Computed values

Compound, Space group, Method, Remark, Result
YCoRuGa2, I-4m2, r²SCAN, -, PDOS(EF) of yttrium 4d orbitals per eV per atom of Y 0.27; PDOS(EF) of cobalt 3d orbitals per eV per atom of Co 0.69; PDOS(EF) of ruthenium 4d orbitals per eV per atom of Ru 0.39; PDOS(EF) of gallium 4s orbitals per eV per atom of Ga 0.012; PDOS(EF) of gallium 4p orbitals per eV per atom of Ga 0.23
EuPd₃B, No. 221, r²SCAN, -, λ_dip (reflectance) 720 nm; reflectance at the dip 38 %
Li₄PdIrO₆, No. 5, r²SCAN, -, magnetization 0.11 T
Hf₂TaSe₆, No. 12, r2SCAN+rVV10, -, average volume per atom 25 A^3/atom
Sr₂Au₃Al, No. 25, r²SCAN, -, first-neighbor distance r(Au–Al) 2.54 Å; distance between nearest gold atoms 2.81 Å; first-neighbor distance r(Sr–Au) 3.23 Å
Y3Mg9Rh2, Immm, r²SCAN, -, "lightness in the CIE L*a*b* color space 82; CIELAB a* (+ red, − green) 2; CIELAB b* (+ yellow, − blue) 5; CIELAB chroma 5"
WMoCr₂, No. 123, r²SCAN, -, mean Bader effective charge QB of W -0.30 e; mean Bader effective charge QB of Mo -0.13 e; mean Bader effective charge QB of Cr 0.21 e
CaScMg2Au4, R-3m, r²SCAN, -, DOS at EF with SOC 0.46 per eV per atom
Ba₃SrRu₂O₉, No. 15, r²SCAN, -, electric field gradient Vzz at Sr -3.08 ×10²¹ V/m²; strontium electric field gradient (EFG) asymmetry parameter 0.96; absolute value of the nuclear quadrupole coupling constant of strontium 22.7 MHz; highest Sr NQR frequency 3.49 MHz; electric field gradient Vzz at Ru -2.01 ×10²¹ V/m²; ruthenium electric field gradient (EFG) asymmetry parameter 0.59
Co₅Ge₃, No. 65, r²SCAN, -, magnetic moment 0.0 μB/atom
SrMg₃Ga₂, No. 71, r²SCAN, -, ε′(633 nm) -1.9; imaginary part of the dielectric function at 633 nm 28
Y7Pd3, P63mc, r²SCAN, -, G 18.9 GPa; Young's modulus E 51.2 GPa; Poisson ratio 0.35; crystallographic density Dx 5.76 g/cm^3; incompressibility K 57.7 GPa; universal anisotropy 0.13
Mg₃Zr₄, No. 176, r²SCAN, -, average QTAIM atomic volume of Mg 10.0 Å^3; average QTAIM atomic volume of Zr 32.2 Å^3
K₃InO₃, No. 2, r²SCAN, -, calculated smallest valence-to-conduction band separation at the same k-point 2.43 eV
NaPaNpSe₄, No. 74, r2SCAN+rVV10, -, Pa 6d orbital occupancy per atom 2.3; Pa 5f orbital occupancy per atom 1.8; Pa 5f-band center vs. VBM (occupied states) -1.04 eV; Np 6d orbital occupancy per atom 1.8; Np 5f orbital occupancy per atom 4.2; Np 5f-band center vs. VBM (occupied states) -0.85 eV
VMoPt14, P4/mmm, r²SCAN, -, DOS at EF with SOC 1.02 per eV per atom
Rb₂EuBr₄, No. 55, r2SCAN+rVV10 shifted to the HSE06 gap, -, long-wavelength limit of the optical refractive index n∞ 1.64; electronic part of the relative permittivity (εel) 2.68; refractive index at a wavelength of 589 nm 1.66; static electronic birefringence 0.016; optical anisotropy Δn (589 nm) 0.022; constringence 32
Na₂BaU₂O₇, No. 139, r2SCAN+U shifted to the HSE06 gap, -, no(589 nm) 1.97; RI at 589 nm (along c) 2.01
C₅H₈N₂O, No. 2, r2SCAN+rVV10, -, energy separation between the two highest valence bands 0.24 eV
CaRuO₃, No. 148, HSE, -, calculated smallest valence-to-conduction band separation at the same k-point 2.18 eV
Zr₃Fe₈Sn, No. 160, r²SCAN, "metallic, and in good metals electrons carry most of the heat", B/G 1.84; longitudinal speed of sound 5.66 km/s; speed of sound (transverse waves) 3.18 km/s; average acoustic velocity 3.53 km/s; characteristic Debye temperature Θ 429 K; minimum lattice thermal conductivity 1.1 W m-1 K-1
DyNiGe₂, No. 63, r²SCAN, -, "bare conduction-electron plasma energy Ep 4.63 eV; minimum principal-axis bare plasma energy ħω_p,min 3.58 eV; lowest-energy plasmon 16.69 eV; solar absorptivity of the opaque material 44 %; luminous transmittance T_lum for a 10 nm thin film 28 %; width of the hyperbolic region 0.00 eV"
Au2InSn3, Ibam, r²SCAN, -, "Au 5d orbital occupancy per atom 9.6; gold 5d band centre (filled states only, Fermi level at zero) -5.37 eV; In 5s orbital occupancy per atom 1.5; indium 5s band centre (filled states only, Fermi level at zero) -5.07 eV; In 5p orbital occupancy per atom 1.7; indium 5p band centre (filled states only, Fermi level at zero) -3.78 eV"
CaMg₂PtAl₃Ge₂, No. 38, r²SCAN, -, mean imaginary part of the interband dielectric function from 800 to 2500 nm 15
Ca3Mg2Au4, C2/m, r²SCAN, -, "bare conduction-electron plasma energy Ep 4.28 eV; minimum principal-axis bare plasma energy ħω_p,min 3.68 eV; lowest-energy plasmon 8.44 eV; plasmonic quality factor −ε1/ε2 at 633 nm 0.94; solar absorptivity of the opaque material 31 %; luminous transmittance T_lum for a 10 nm thin film 38 %"
Sc2Zr2SbAs, I4mm, r²SCAN, "metallic, and in good metals electrons carry most of the heat", B/G 2.00; longitudinal speed of sound 5.06 km/s; speed of sound (transverse waves) 2.77 km/s; average acoustic velocity 3.09 km/s; characteristic Debye temperature Θ 331 K; minimum lattice thermal conductivity 0.76 W m-1 K-1
Ni, No. 166, r²SCAN, -, reflectivity for light of wavelength 450 nm 68 %; reflectivity for light of wavelength 550 nm 69 %; reflectivity for light of wavelength 633 nm 71 %; reflectivity for light of wavelength 650 nm 72 %
NiSBr, No. 59, r2SCAN+rVV10, -, plasma energy ħω_p 2.03 eV; square root of the mean-square Fermi velocity 2.44 ×10⁵ m/s; ρλ 35.1 ×10⁻¹⁶ Ω m²; minimum plasma frequency 1.02 eV; largest principal plasma frequency 2.72 eV; ρλ along the most favorable axis 24.4 ×10⁻¹⁶ Ω m²
Ti₆FeIr, No. 139, r²SCAN, -, calculated fundamental gap including spin–orbit effects 0.00 eV
LaIn₂Ga₂, No. 139, r²SCAN, -, ε′(633 nm) -1.9; imaginary part of the dielectric function at 633 nm 22
VMnFe₂, No. 216, r²SCAN, -, first-neighbor distance r(Mn–Fe) 2.52 Å; first-neighbor distance r(V–Fe) 2.52 Å; first-neighbor distance r(V–Mn) 2.52 Å
Na2PtH2F8, C2/m, r²SCAN, -, conduction-band effective mass along b 5.9 m_0; me* at 5° from the ab-plane normal 7.3 m_0; effective electron mass at 5° to the a direction 10 m_0